Calculated properties

ordered Mg0.5Zn0.5Se (space group P-4m2, tetragonal) | r²SCAN+rVV10 | bulk modulus divided by modulus of rigidity 2.69 | longitudinal wave speed cL 4.54 km/s | shear sound velocity 2.26 km/s | Debye-averaged speed of sound 2.54 km/s | Debye characteristic temperature 261 K | minimum phonon thermal conductivity 0.60 W/(m·K)
AuVS2 (space group P63/mmc, hexagonal) | r2SCAN meta-GGA | bulk modulus divided by modulus of rigidity 1.68 | longitudinal wave speed cL 4.50 km/s | shear sound velocity 2.59 km/s | Debye-averaged speed of sound 2.88 km/s | Debye characteristic temperature 332 K | minimum phonon thermal conductivity 0.81 W/(m·K)
Y2Mg6Zr (space group P6/mmm, hexagonal) | r2SCAN meta-GGA (remark: metallic, and in good metals electrons carry most of the heat) | bulk modulus divided by modulus of rigidity 1.56 | longitudinal wave speed cL 5.23 km/s | shear sound velocity 3.07 km/s | Debye-averaged speed of sound 3.41 km/s | Debye characteristic temperature 348 K | minimum phonon thermal conductivity 0.74 W/(m·K)
VPd5Al (space group P4/mmm, tetragonal) | r2SCAN meta-GGA (remark: metallic, and in good metals electrons carry most of the heat) | bulk modulus divided by modulus of rigidity 2.30 | longitudinal wave speed cL 5.19 km/s | shear sound velocity 2.72 km/s | Debye-averaged speed of sound 3.05 km/s | Debye characteristic temperature 366 K | minimum phonon thermal conductivity 0.97 W/(m·K)
Pt2AuSn4 (space group R-3m, rhombohedral) | r2SCAN meta-GGA (remark: metallic, and in good metals electrons carry most of the heat) | bulk modulus divided by modulus of rigidity 3.80 | longitudinal wave speed cL 3.52 km/s | shear sound velocity 1.56 km/s | Debye-averaged speed of sound 1.76 km/s | Debye characteristic temperature 186 K | minimum phonon thermal conductivity 0.47 W/(m·K)
Y3MgAl2 (space group P-3m1, trigonal) | r2SCAN meta-GGA (remark: metallic, and in good metals electrons carry most of the heat) | bulk modulus divided by modulus of rigidity 1.55 | longitudinal wave speed cL 5.32 km/s | shear sound velocity 3.14 km/s | Debye-averaged speed of sound 3.48 km/s | Debye characteristic temperature 357 K | minimum phonon thermal conductivity 0.77 W/(m·K)
Mn3CoP2 (space group Pmc21, orthorhombic) | r2SCAN meta-GGA (remark: metallic, and in good metals electrons carry most of the heat) | bulk modulus divided by modulus of rigidity 1.57 | longitudinal wave speed cL 6.78 km/s | shear sound velocity 3.98 km/s | Debye-averaged speed of sound 4.41 km/s | Debye characteristic temperature 577 K | minimum phonon thermal conductivity 1.6 W/(m·K)
(NH4)4(HTeOF3)(HTeSO5F3)(SO4) (space group P1, triclinic) | r²SCAN+rVV10 | bulk modulus divided by modulus of rigidity 2.47 | longitudinal wave speed cL 3.84 km/s | shear sound velocity 1.97 km/s | Debye-averaged speed of sound 2.20 km/s | Debye characteristic temperature 307 K | minimum phonon thermal conductivity 0.95 W/(m·K)
Mg4Ag3Al (space group P4/mmm, tetragonal) | r2SCAN meta-GGA (remark: metallic, and in good metals electrons carry most of the heat) | bulk modulus divided by modulus of rigidity 2.60 | longitudinal wave speed cL 4.44 km/s | shear sound velocity 2.24 km/s | Debye-averaged speed of sound 2.51 km/s | Debye characteristic temperature 284 K | minimum phonon thermal conductivity 0.72 W/(m·K)
Sr8Ag (space group I4/mmm, tetragonal) | r2SCAN meta-GGA (remark: metallic, and in good metals electrons carry most of the heat) | bulk modulus divided by modulus of rigidity 1.76 | longitudinal wave speed cL 2.63 km/s | shear sound velocity 1.50 km/s | Debye-averaged speed of sound 1.66 km/s | Debye characteristic temperature 135 K | minimum phonon thermal conductivity 0.23 W/(m·K)
Fe3AuN (space group Pm-3m, cubic) | r2SCAN meta-GGA (remark: metallic, and in good metals electrons carry most of the heat) | bulk modulus divided by modulus of rigidity 2.27 | longitudinal wave speed cL 5.43 km/s | shear sound velocity 2.86 km/s | Debye-averaged speed of sound 3.20 km/s | Debye characteristic temperature 420 K | minimum phonon thermal conductivity 1.2 W/(m·K)
Sr5Al5Ge (space group P-6m2) | r2SCAN meta-GGA (remark: metallic, and in good metals electrons carry most of the heat) | bulk modulus divided by modulus of rigidity 1.68 | longitudinal wave speed cL 4.49 km/s | shear sound velocity 2.58 km/s | Debye-averaged speed of sound 2.87 km/s | Debye characteristic temperature 281 K | minimum phonon thermal conductivity 0.58 W/(m·K)
ordered Zr2In0.5Ga0.5N (space group P-6m2, hexagonal) | r2SCAN meta-GGA (remark: metallic, and in good metals electrons carry most of the heat) | bulk modulus divided by modulus of rigidity 1.59 | longitudinal wave speed cL 6.21 km/s | shear sound velocity 3.63 km/s | Debye-averaged speed of sound 4.03 km/s | Debye characteristic temperature 469 K | minimum phonon thermal conductivity 1.1 W/(m·K)
SrPtAuAl5 (space group Imm2, orthorhombic) | r2SCAN meta-GGA (remark: metallic, and in good metals electrons carry most of the heat) | bulk modulus divided by modulus of rigidity 1.62 | longitudinal wave speed cL 4.97 km/s | shear sound velocity 2.89 km/s | Debye-averaged speed of sound 3.21 km/s | Debye characteristic temperature 356 K | minimum phonon thermal conductivity 0.83 W/(m·K)
Rb2CrCl5·H2O (space group Pnma) | r²SCAN+U | bulk modulus divided by modulus of rigidity 1.98 | longitudinal wave speed cL 2.89 km/s | shear sound velocity 1.59 km/s | Debye-averaged speed of sound 1.77 km/s | Debye characteristic temperature 187 K | minimum phonon thermal conductivity 0.42 W/(m·K)
HgCdOSe (space group Pca21, orthorhombic) | r2SCAN meta-GGA | bulk modulus divided by modulus of rigidity 4.30 | longitudinal wave speed cL 3.17 km/s | shear sound velocity 1.34 km/s | Debye-averaged speed of sound 1.51 km/s | Debye characteristic temperature 162 K | minimum phonon thermal conductivity 0.42 W/(m·K)